Computed values

hexagonal PtScY (space group P-62m); DFT (r2SCAN); elastic constant (C11) 133 GPa; elastic constant (C12) 90.4 GPa; elastic constant (C13) 65.9 GPa; elastic constant (C33) 134 GPa; elastic constant (C44) 19.1 GPa